Formula & Space group & System & Theory & Result & measured \\
\hline
LiSbTa2N4 & I-4m2 & - & PET-MAD-S 1.6 (machine-learned potential) & shear modulus (Hill average) 94.34 GPa; Young's modulus (Hill average) 245.7 GPa; elastic constant C11 449.3 GPa; elastic constant C12 154.3 GPa; elastic constant C13 58.68 GPa; elastic constant C33 430.4 GPa & - \\
GaInCu2O4 & P-3m1 & - & DFT (PBEsol) & shear modulus (Hill average) 43.65 GPa; Young's modulus (Hill average) 119.1 GPa; elastic constant C11 188.4 GPa; elastic constant C12 86.46 GPa; elastic constant C13 111.0 GPa & - \\
CdS2 & Pa-3 & same cell size and shape as ZnS2 & PET-MAD-S 1.6 (machine-learned potential) & shear modulus (Hill average) 34.65 GPa; Young's modulus (Hill average) 96.45 GPa; elastic constant C11 220.8 GPa; elastic constant C12 112.7 GPa; elastic constant C44 25.52 GPa; Poisson's ratio (Hill average) 0.392 & - \\
Nb2HfBa3O9 & P4/mmm & - & MACE-MPA-0 (machine-learned potential) & shear modulus (Hill average) 78.27 GPa; Young's modulus (Hill average) 201.3 GPa; Poisson's ratio (Hill average) 0.286; longitudinal speed of sound in a polycrystal 6.097 km/s; transverse speed of sound in a polycrystal 3.340 km/s; elastic Debye temperature 454.5 K & - \\
Al3BSb2As2 & Pmm2 & - & DFT (LDA) & shear modulus (Hill average) 41.50 GPa; Young's modulus (Hill average) 104.6 GPa; Poisson's ratio (Hill average) 0.261; Vickers hardness (empirical estimate) 6.266 GPa; longitudinal speed of sound in a polycrystal 5.367 km/s; transverse speed of sound in a polycrystal 3.053 km/s & - \\
Bi3Ag & Pm-3m & - & MACE-MPA-0 (machine-learned potential) & shear modulus (Hill average) 6.59 GPa; Young's modulus (Hill average) 18.88 GPa; elastic constant C11 51.28 GPa; elastic constant C12 44.07 GPa; elastic constant C44 9.86 GPa; Poisson's ratio (Hill average) 0.432 & - \\
TiScSO6 & P312 & - & MACE-MPA-0 (machine-learned potential) & shear modulus (Hill average) 88.71 GPa; Young's modulus (Hill average) 225.6 GPa; elastic constant C11 308.6 GPa; elastic constant C12 110.5 GPa; elastic constant C13 98.98 GPa; elastic constant C33 253.9 GPa & - \\
NbHfSi2 & R-3m & - & PET-OMat-S (machine-learned potential) & shear modulus (Hill average) 39.52 GPa; Young's modulus (Hill average) 107.7 GPa; elastic constant C11 189.3 GPa; elastic constant C12 87.85 GPa; elastic constant C13 114.2 GPa; elastic constant C33 160.0 GPa & - \\
wurtzite zinc telluride & P6_3mc & - & DFT (PBEsol) & shear modulus (Hill average) 23.71 GPa; Young's modulus (Hill average) 61.48 GPa; elastic constant C11 84.57 GPa; elastic constant C12 37.62 GPa; elastic constant C13 27.32 GPa & ZnTe (F-43m): shear modulus 23.5 GPa, Young's modulus 60 GPa (polycrystal, 298 K) \\
SnCaGe2 & P4/mmm & - & PET-OMAD-S (machine-learned potential) & shear modulus (Hill average) 23.29 GPa; Young's modulus (Hill average) 61.43 GPa; elastic constant C11 76.28 GPa; elastic constant C12 45.84 GPa; elastic constant C13 44.26 GPa; elastic constant C33 88.51 GPa & - \\
InBP2 & P-4m2 & - & PET-MAD-S 1.6 (machine-learned potential) & shear modulus (Hill average) 55.23 GPa; Young's modulus (Hill average) 141.0 GPa; elastic constant C11 175.9 GPa; elastic constant C12 51.01 GPa; elastic constant C13 74.94 GPa; elastic constant C33 200.1 GPa & - \\
Ti3Ta2Nb2N7 & R3m & - & PET-OMAD-S (machine-learned potential) & shear modulus (Hill average) 132.1 GPa; Young's modulus (Hill average) 343.3 GPa; elastic constant C11 450.6 GPa; elastic constant C12 149.6 GPa; elastic constant C13 243.0 GPa; elastic constant C33 391.6 GPa & - \\
GeSSe & P3m1 & - & optB88-vdW & shear modulus (Hill average) 19.63 GPa; Young's modulus (Hill average) 50.19 GPa; elastic constant C11 116.6 GPa; elastic constant C12 38.22 GPa; elastic constant C13 17.28 GPa; elastic constant C33 32.90 GPa & - \\
In2Sc3N5 & I4/mmm & - & PET-MAD-S 1.6 (machine-learned potential) & shear modulus (Hill average) 130.2 GPa; Young's modulus (Hill average) 319.0 GPa; elastic constant C11 386.8 GPa; elastic constant C12 72.06 GPa; elastic constant C13 125.3 GPa; elastic constant C33 321.8 GPa & - \\
ZrSe2 & I41/amd & - & r²SCAN+D3(BJ) & shear modulus (Hill average) 33.66 GPa; Young's modulus (Hill average) 82.65 GPa; energy relative to the P21/c structure 60.92 meV/atom; Poisson's ratio (Hill average) 0.228; longitudinal speed of sound in a polycrystal 4.262 km/s & - \\
ScHf2V & Pmm2 & - & PET-OMat-S (machine-learned potential) & shear modulus (Hill average) 21.12 GPa; Young's modulus (Hill average) 58.12 GPa; Poisson's ratio (Hill average) 0.376; longitudinal speed of sound in a polycrystal 3.413 km/s; transverse speed of sound in a polycrystal 1.522 km/s; elastic Debye temperature 186.5 K & - \\